Calculated properties

Task: estimate the r²SCAN result for an O atom (of a hydroxyl; neighbours Ga at 1.87 Å (which has 5 O), Ga at 1.94 Å (5 O); H at 0.994 Å; 0.99 Å from the defect) at interstitial H (charge +1; as a hydroxyl; nearest metals Ga at 2.4 Å, Ga at 2.4 Å, Ga at 2.6 Å, Zn at 2.7 Å and Zn at 3.1 Å) in amorphous Ga-Zn oxide (Ga:Zn = 5:1) (remark: not checked against measurements; a learned potential made the glass; without the cell's charged background, about 0.2 eV higher per unit of positive charge; with the core hole its sign may differ).
Answer: ΔE_B(O 1s, initial state) with respect to the pristine-film O average 0.52 eV and initial-state O 1s core-level shift (CLS) from the same atom's binding energy in the pristine structure 0.79 eV

Q: What does harmonic transition-state theory on rev-vdW-DF2 give for SiHCl3* → SiHCl2* + Cl* on NbSi2(10-12), Si-terminated, 3.9 CH3O nm⁻² precoverage (lateral cell area: 1.53 nm²) (remark: this method missed its lab check on clean surfaces' barriers; the path may rise further; only an estimate, as no saddle converged; may be too fast, as any rise to the separated fragments isn't counted)?
A: The decadic logarithm of the reactive sticking coefficient at 300 °C in the absence of blocking by the layer is -3.0.

Task: estimate the rev-vdW-DF2 result for AlCpCl2 adsorbed on Al-terminated NiAl(100) (remark: this method missed its lab check on binding energies; an adsorbate's ring lies on the surface, and has nearly left its metal; some starts fell apart, so it may be short-lived).
Answer: adsorption free energy in the harmonic approximation at 200 °C and 10 Pa -1.82 eV, adsorption free energy in the harmonic approximation at 300 °C and 10 Pa -1.51 eV and adsorption free energy in the harmonic approximation at 400 °C and 10 Pa -1.21 eV

Task: estimate the r2SCAN with half a core hole result for an O atom (neighbours In at 2.15 Å (which has 6 O), In at 2.20 Å (5 O), In at 2.25 Å (6 O), In at 2.28 Å (6 O)) in amorphous In2O3 (pristine structure from quench run 6, 1 eV line broadening, absolute energy scale set by the measured peak of ZnO) (remark: such values missed their lab check; a learned potential made the glass).
Answer: rising-edge energy at 0.25 Mb in the O K-edge absorption spectrum 531.38 eV, centroid energy of the O K-edge absorption spectrum between 528 and 548 eV 538.22 eV, 1st peak energy in O K-XANES (of 4 peaks) 533.8 eV, O K-edge NEXAFS peak energy (2nd peak out of 4) 536.3 eV, O K-edge absorption peak energy (3rd of 4 peaks) 540.0 eV and position of the 4th of 4 absorption peaks at the O K edge 543.4 eV

Task: estimate the r²SCAN result for cubic BN (F-43m) doped with C on 1.56% of the N sites (1.3×10²¹ cm⁻³) (periodically repeated neutral impurity with 3m point symmetry, at the pure host's r2SCAN lattice constants, SOC not included) (remark: not checked against measurements; another form is close in energy, and other methods may prefer it; other states lie between the host-like edges).
Answer: calculated Δ(E_C − E_V) on doping for the host-like band edges -0.052 eV

Task: estimate the HSE06 on r2SCAN geometries result for an In atom (bonded to 5 O; 3.54 Å from the defect) (the higher in coupling of 2 such) at an O vacancy (charge 0; the missing O was bonded to 3 In and 1 Ga; nearest metals Ga at 1.7 Å, In at 1.9 Å, In at 2.4 Å, In at 2.9 Å and In at 3.5 Å) in amorphous mixed oxide of indium, gallium and zinc in the atomic proportions 10:1:1 (remark: such values missed their lab check, which had only other elements; a learned potential made the glass).
Answer: ¹¹⁵In C_Q -162 MHz

Q: What does rev-vdW-DF2 give for Rh(EtCp)(cod) adsorbed on Rh(211) precovered with 7.3 CO per nm² (1.78 nm² cell, cod: 1,5-cyclooctadiene) (remark: this method missed its lab check on clean surfaces; an adsorbate's ring lies on the surface, and has nearly left its metal; an adsorbed state may be short-lived)?
A: The ΔE_ads relative to the clean surface (positive = weaker adsorption) is 1.19 eV.

Task: estimate the r2SCAN+rVV10 on rescaled r2SCAN geometries result for interstitial C in ZrSi2 [Cmcm] (most stable site, C taken from diamond) (remark: not checked against measurements).
Answer: solution energy E_sol excluding zero-point energy 2.72 eV

Q: What does ωB97X-D3(BJ) give for the gas-phase silylation Rh(CH2CHCH2)3 + Si2Cl6 → Rh(CH2CHCH2)2(SiCl3) + SiCl3CH2CHCH2?
A: The entropy of the singlet transition state relative to the separated reactants at 298 K and 1 bar is -194.3 J/(mol K) and the ZPVE term in the enthalpy barrier for the singlet channel with respect to infinitely separated reactants is 5.5 kJ mol⁻¹.

Q: What does G0W0@ωB97X-D3(BJ)//ωB97X-D3(BJ) give for gaseous InH2(PH3) (name: dihydrido(phosphine)indium) (remark: not checked against measurements)?
A: The binding energy of the occupied level numbered 1 from the HOMO, degenerate sets counted once is 6.7 eV, the binding energy of the occupied level numbered 2 from the HOMO, degenerate sets counted once is 9.7 eV, the binding energy of the occupied level numbered 3 from the HOMO, degenerate sets counted once is 10.2 eV, the binding energy of the occupied level numbered 4 from the HOMO, degenerate sets counted once is 10.7 eV, the binding energy of the occupied level numbered 5 from the HOMO, degenerate sets counted once is 11.0 eV and the binding energy of the occupied level numbered 6 from the HOMO, degenerate sets counted once is 13.7 eV.

Task: estimate the r2SCAN on r2SCAN+rVV10 geometries result for a C atom (bonded to 3 H and Al) of intact adsorbed AlMeCl2 on Ru(0001)-(2×2) with 0.25 ML of O in hcp sites (surface coverage 0.99 nm⁻²).
Answer: Bader charge on C in the ground state -0.76 e

Task: estimate the r²SCAN result for an H atom (neighbours Zn at 1.64 Å (which has 3 O), In at 2.13 Å (6 O); nearest O at 2.60 and 2.65 Å) at an O vacancy with one H 2.3 Å away (charge 0; as H on metal; the missing O was bonded to 1 In and 3 Zn; the metals nearest to the vacant site are Zn at 1.7 Å, Zn at 1.8 Å, Zn at 1.8 Å, In at 2.3 Å and Ga at 3.6 Å) in amorphous mixed oxide of indium, gallium and zinc in the atomic proportions 1:1:4 (remark: not checked against measurements; a learned potential made the glass; it may ionize in a larger cell; this form is never the stable one in HSE06).
Answer: ¹H a_iso 146 MHz, ¹H hyperfine coupling tensor principal component (smallest in magnitude) 143 MHz, ¹H hyperfine coupling tensor principal component (intermediate in magnitude) 145 MHz and principal ¹H hyperfine coupling constant of greatest magnitude 149 MHz

Task: estimate the r2SCAN+rVV10 result for the etch step H(g) → H (on the site's neighbour Si), with none of the surface's bonds parted (the first reaction of H• near the Si-Si back bond of (*Si)2SiH2; once the site has reacted with 1 H2) on H-covered Si0.5Ge0.5(100) surface (2×1, 1 H on each dimer atom) (near the site: one Si that starts bonded to Si at 2.35, Si at 2.36, Si at 2.39 and Ge at 2.41 Å, 1.22 nm² cell) (remark: its k-points omit Γ, so the gap may be too wide; one random arrangement of the alloy).
Answer: energy of the highest occupied state of the initial slab, referenced to vacuum -5.07 eV and energy of the lowest unoccupied state of the initial slab, referenced to vacuum -3.31 eV

Task: estimate the r²SCAN result for InAs [No. 216] ((110) biaxial tension, equal in-plane strains, zero out-of-plane normal stress).
Answer: in-plane Cauchy stress (σ_1 + σ_2)/2 under 12% biaxial strain 9.07 GPa, in-plane Cauchy stress (σ_1 + σ_2)/2 under 14% biaxial strain 9.60 GPa, in-plane Cauchy stress (σ_1 + σ_2)/2 under 16% biaxial strain 9.83 GPa, in-plane Cauchy stress (σ_1 + σ_2)/2 under 18% biaxial strain 9.88 GPa, in-plane Cauchy stress (σ_1 + σ_2)/2 under 20% biaxial strain 9.77 GPa and in-plane Cauchy stress (σ_1 + σ_2)/2 under 22% biaxial strain 9.51 GPa

Task: estimate the r²SCAN result for (111) cleavage through a layer of substitutional S on Cu sites in Cu [No. 225] (S areal density 9.04 nm⁻², i.e. 1 per 2 in-plane primitive cells, uncharged cell, interlayer spacing 2.06 Å at the cut).
Answer: unrelaxed E_sep (opening δ = 0.25 Å) 0.137 J/m2, unrelaxed E_sep (opening δ = 0.39 Å) 0.263 J/m2, unrelaxed E_sep (opening δ = 0.45 Å) 0.317 J/m2, unrelaxed E_sep (opening δ = 0.65 Å) 0.492 J/m2, unrelaxed E_sep (opening δ = 0.9 Å) 0.681 J/m2 and unrelaxed E_sep (opening δ = 1.4 Å) 0.953 J/m2

Task: estimate the GGA-PBEsol result for the band of the Ga-O stretch of OH bonded to Ga (one mode per cell) at the reacting site before the step O-AlCl2* + H2O → O-AlCl(OH)* + HCl (earlier: AlCl3 monomer binds at O-H and loses Cl as HCl) on amorphous InGaZnO4 with 6.9 OH per nm² (1.2 nm² cell) (remark: one small patch, and a learned potential made the glass).
Answer: average length of the stretching bonds 1.823 Å

Q: What does PBEsol on r2SCAN+rVV10 geometries give for a slab model of the antipolar orthorhombic Pbca Hf0.5Zr0.5O2 (210) surface (free-standing, 8 cation layers) (hkl relative to a 10.0 Å × 5.2 Å × 5.1 Å cell, alternating Hf and Zr cation planes, each surface covered with 3 H2O per 73 Å² cell) (remark: the same calculation in r2SCAN+rVV10 missed its lab check)?
A: The E_surf (mean of both faces, relative to the crystal and free H2O at 0 K) is 0.46 J/m2 and the binding energy per adsorbed H2O relative to the pristine film (negative for favorable binding) is -1.720 eV.

Task: estimate the rev-vdW-DF2//r2SCAN+rVV10 result for the removal of one surface atom as NH3(g) on GaN(0001) with 7.6 × 10¹⁴ HCl/cm² adsorbed on an initial termination of 75% Ga–OH and 25% Ga–H2O (A = 1.05 nm² per surface cell) (remark: not checked against measurements; a rebuilt layer, which a real surface needn't reach; an upper bound; the polar slab has an unscreened field; the starting surface has a lower form).
Answer: lowest removal energy found among the sites, with any ligands supplied by the surface 1.67 eV

Task: estimate the ωB97M-V/SMD//B3LYP-D4 result for the Si-Si bond of Si(OH)F-Si on an edge of an H-terminated ten-atom silicon cluster (a (100) surface model), oxidized by H2O2 in the presence of HCl in water (nonconcerted oxidation, 3 additional explicit H₂O, 1 M preformed etchant complex) (remark: this method missed its lab check).
Answer: gas-phase electronic contribution to the activation free energy at 25 °C 14.9 kJ mol⁻¹, continuum solvation contribution to the Gibbs energy of activation at 25 °C 7.6 kJ mol⁻¹, ZPE correction to the activation free energy at 25 °C -3.8 kJ mol⁻¹, ΔH_therm contribution to ΔG‡(25 °C) 3.5 kJ mol⁻¹ and activation entropy term −TΔS‡ at 25 °C 48.1 kJ mol⁻¹

Task: estimate the PBE0-D3(BJ)/SMD//B3LYP-D4 result for the aqueous cleavage of the Si-O bond of SiH(GeH3)2-OH (a cluster model of SiGe) by H3PO4 (3 further explicit waters, etchant at 1 mol/L, an alternative to the lowest path found, associative path) (remark: this method missed its lab check; rough, as a constrained structure stands in for a saddle).
Answer: Gibbs free energy barrier at 25 °C (largest rise from the reactants or any preceding minimum) 60.9 kJ mol⁻¹

Task: estimate the PBE0-D3(BJ)/SMD//B3LYP-D4 result for oxalic-acid-induced rupture of the Al-O linkage in the Al(OH)2(H2O)-OAl(OH)2(H2O) cluster (a model of Al2O3) in aqueous solution (explicit solvation by 3 further H2O, 1 mol dm⁻³ etchant, mechanism in which the metal first coordinates the new ligand) (remark: this method missed its lab check; includes the metal's uptake of water; the metal may hold too few waters; forms with a further bridge, which can be much lower, were left out).
Answer: Gibbs free energy of the product complex relative to the separated reactants at 25 °C -89.6 kJ mol⁻¹

Task: estimate the r2SCAN with semicore states result for an O atom (bonded to 1 In and 3 Zn at 1.93 to 2.12 Å) in amorphous mixed oxide of indium, gallium and zinc in the atomic proportions 1:3:6 (non-defective cell, melt-quench realization 7) (remark: such values missed their lab check; a learned potential made the glass).
Answer: oxygen-17 quadrupolar coupling C_Q 0.86 MHz

Q: What does r²SCAN give for an N dangling bond (backed by two Si) near the interface of Si3N4 on the polar faces of Al0.25Ga0.75N (2.8 Å into the amorphous Si3N4 from interface 1, the metal face, (0001), of Al0.25Ga0.75N against Si3N4) (remark: one site in one model; the same calculation in HSE06 missed its lab check)?
A: The trap energy E_T − E_V for the 0/-1 transition, with respect to the Al0.25Ga0.75N valence band is 1.01 eV.

Q: What does r2SCAN ΔSCF give for an O atom (neighbours Zn at 1.92 Å (which has 4 O), Zn at 2.00 Å (4 O), Ga at 2.04 Å (5 O), Ga at 2.05 Å (5 O); 3.74 Å from the defect) at interstitial H (charge -1; as H on metal; nearest metals Ga at 1.5 Å, Ga at 2.6 Å, Ga at 2.8 Å, Ga at 3.1 Å and Zn at 3.1 Å) in amorphous gallium-zinc oxide (2:1 Ga:Zn) (remark: not checked against measurements; a learned potential made the glass; usually not the lowest form at this charge; includes a lasting rearrangement of the glass; without the cell's charged background, about 0.2 eV higher per unit of positive charge)?
A: The O 1s core-level shift (CLS) from the mean O binding energy in the pristine film is -0.25 eV.

Task: estimate the LAK on r2SCAN geometries result for an O atom (bonded to 3 In and 1 Ga at 1.89 to 2.46 Å) in amorphous indium-gallium oxide (2:1 In:Ga) (non-defective cell, melt-quench realization 5) (remark: such values missed their lab check; a learned potential made the glass).
Answer: oxygen-17 quadrupolar coupling C_Q 1.36 MHz

Q: What does r2SCAN+rVV10 give for the reaction GeH3Cl(g) → GeH3* + Cl* (dissociative adsorption) at two bonded surface atoms (bare Ge and bare Ge) on otherwise H-covered Ge(110) (1.36 nm² cell) (remark: this method missed its lab check on barriers)?
A: The barrier height referenced to the adsorbed state is 0.36 eV, the transition state energy with respect to the isolated reactants is -0.10 eV, the backward reaction barrier is 1.91 eV and the overall barrier height, largest energy difference between any state and a later, higher one is 0.36 eV.

Task: estimate the rev-vdW-DF2 result for the reaction Si2H6* → 2 SiH3* on Si-terminated CoSi2(111) precovered with 1.3 iPr-amd per nm² (1.49 nm² cell, iPr-amd: N,N'-diisopropylacetamidinate) (remark: this method missed its lab check on clean surfaces' barriers; the clean surface's cell may differ in width).
Answer: E_TS(covered) − E_TS(clean), both relative to the gas phase 0.31 eV

Task: estimate the ωB97M-V/SMD//B3LYP-D4 result for the SiHF2-SiH3 silicon model cluster with its Si-Si bond oxidized by CH3C(O)OOH + HF in aqueous solution (nonconcerted oxidation, 3 additional explicit H₂O, 1 M preformed etchant complex) (remark: this method missed its lab check).
Answer: Gibbs free energy barrier at 25 °C (largest rise from the reactants or any preceding minimum) 55.5 kJ mol⁻¹ and lg(k/s⁻¹) per bond from Eyring theory at 25 °C and c(preassociated etchant) = 1 mol/L 3.1

Task: estimate the TASK on r2SCAN+rVV10 geometries result for a short-circuited RuAl(110)/Hf0.5Zr0.5O2(001)/RuAl(110) capacitor with a ferroelectric Pca2_1 film (8 cation planes thick, ordered alloy, CsCl-type RuAl strained to fit the film, abrupt single-domain model, polarization counted from cubic fluorite, with 1/2 O removed and 1/2 F added for each outermost cation at its top interface, polarized toward the top interface) (remark: not checked against measurements).
Answer: electric field in the film perpendicular to the interfaces (positive in the polarisation direction) 3.3 MV/cm

Q: What does HSE06-D3(BJ)//r2SCAN+rVV10 give for the etch step (*N)2(*NH)SiF + HF(g) → (*N)(*NH)SiF2 + *NH (HF breaking the Si-N back bond (to *N)) on a-Si3N4 with 4.3 NH2/nm² and 4.3 NH/nm² (Si site with initial bond lengths Si-F 1.61 Å and Si-N 1.70, 1.78, 1.82 Å, breaking the 1.78 Å bond, 1.16 nm² cell) (remark: one patch of a glass that a learned potential made; one site of one small amorphous model; the surface is metastable, as it has a lower form)?
A: The calculated electronic gap of the starting thin slab model, counting surface states is 4.58 eV, the energy of the highest occupied state of the initial slab, referenced to vacuum is -5.38 eV and the energy of the lowest unoccupied state of the initial slab, referenced to vacuum is -0.80 eV.

Task: estimate the optB88-vdW//rev-vdW-DF2 result for the reaction Cu(hfac)(cod)* → Cu(cyclo[CCH2CH2CHCHCH2CH2CH])(hfac)* + H* on Al-terminated θ-CuAl2(001) precovered with 15.9 Al per nm² (1.83 nm² cell, cod: 1,5-cyclooctadiene, hfac: hexafluoroacetylacetonate) (remark: the same calculation in rev-vdW-DF2 missed its lab check on clean surfaces' barriers; the surface itself rearranges; the clean surface was searched harder than the layer; it binds differently on the clean surface).
Answer: E_TS(covered) − E_TS(clean), both relative to the gas phase 0.35 eV

Task: estimate the r2SCAN on r2SCAN+rVV10 geometries result for Mn in place of Ti paired with a vacancy of O at the head-to-tail 90° domain wall on (101) in tetragonal PbTiO3 (charge 0, defect at (0.5, 0.5, 0.5) and (0.5, 0.5, 1) of the non-polar parent's cell, one defect per 89 Å² of wall) (remark: not checked against measurements; a lower bound).
Answer: overall activation energy for the domain wall to cross the defect, easier direction 0.119 eV, E_a for domain-wall motion past the defect (overall, hard direction) 0.870 eV and domain-wall motion barrier without the defect, for the same wall area 0.047 eV